Computed values

Crystal & Symmetry & System & Functional & Remark & M_tot per cell [μ_B] & Largest single-site spin moment (m_max) [μ_B] \\
\hline
MnRb2I6 & Fm-3m & neutral interstitial rubidium (Rb(i)), supercell of 36 atoms & PBEsol & - & 13 & 3.389 \\
rhombohedral Al4C3 & - & aluminum-site lithium (Li(Al)) (site 2 of 2), 1 out of 16 & r2SCAN & doubtful: the moment doesn't fit the electron count, so bands are partly filled on this k-mesh & 0.686 & 0.192 \\
Fr2ZnTe2 & C2/c & neutral Zn vacancy, 30-atom cell & PBEsol & - & 2 & 0.230 \\
MgZn7O8 & I-42m & P substituting for O (next to 4 Zn), 1 in 16 & r2SCAN+D3(BJ) & doubtful & 0.333 & 0.108 \\